DFT results

DFT (LDA) gives rhombohedral lead metastannate in R-3c, no. 167 (remark: doubtful: it includes the strain energy of another functional's geometry) a formation energy from the elements of -1.80 eV/atom.
mBEEF gives orthorhombic LaPdGaAl2 in Imm2, no. 44 (remark: doubtful: it includes the strain energy of another functional's geometry) a formation energy from the elements of -0.81 eV/atom.
DFT (LDA) predicts that monoclinic Sc2In2YN5 in C2/m, no. 12 (remark: doubtful: it includes the strain energy of another functional's geometry) has a formation energy from the elements of -1.36 eV/atom.
PET-MAD-S 1.6+D3(BJ) (machine-learned potential) predicts that monoclinic BiSbSe3 in P2/m, no. 10 has a formation energy from the elements of -0.37 eV/atom.
PET-MAD-S 1.6 (machine-learned potential) gives orthorhombic Ga3SbNAs3 in Amm2, no. 38 a formation energy from the elements of 0.05 eV/atom.
DFT (r2SCAN) predicts that cubic Cd3GeN in Pm-3m, no. 221 has a formation energy from the elements of 0.51 eV/atom.
DFT (LDA) predicts that monoclinic FeGe3Se2Te2 in Cm, no. 8 (remark: not the ground state; doubtful: it includes the strain energy of another functional's geometry) has a formation energy from the elements of -0.01 eV/atom.
hybrid DFT (HSE06) predicts that NbTiGe2 in P2/m has a formation energy from the elements of -0.42 eV/atom.
MS-B86bl gives CoPt3Si8 in Pm-3m a formation energy from the elements of -0.44 eV/atom.
DFT (r2SCAN) predicts that trigonal ordered Cd0.5Zn0.5Se0.25Te0.75 in P3m1, no. 156 has a formation energy from the elements of -0.57 eV/atom.
As measured, SiO2 (amorphous, glass) has a formation enthalpy of -903.49 kJ/mol. PBEsol+D3 predicts that beta-cristobalite SiO2 in I-42d (remark: doubtful: it relaxed to a cell whose proportions differ from the given one's by over 8%) has a formation energy from the elements of -2.75 eV/atom.
PBEsol+D3(BJ) predicts that tetragonal Li2BaTiO4 in I-42m, no. 121 has a formation energy from the elements of -2.77 eV/atom.
optB88-vdW predicts that tetragonal LiHg2TlSe4 in I-42m, no. 121 has a formation energy from the elements of -0.39 eV/atom.
hybrid DFT (HSE06) predicts that CuAlO2 in I-42d has a formation energy from the elements of -2.04 eV/atom.
PBEsol+D3(BJ) gives trigonal HgGeS in P3m1, no. 156 (remark: doubtful: it includes the strain energy of another functional's geometry) a formation energy from the elements of -0.18 eV/atom.
PET-OMAD-S+D3(BJ) (machine-learned potential) predicts that tetragonal Ga2SiS in I-42d, no. 122 has a formation energy from the elements of -0.29 eV/atom.